Computed values

r²SCAN+D3(BJ) predicts that bismuth sulfide (Bi4S3) [R-3m] has a volume of 29 Å³/atom.

PBEsol predicts that K2CdSnI6 [R3] (-1% biaxial strain in the (0001) plane) has a volume of 41 Å³/atom.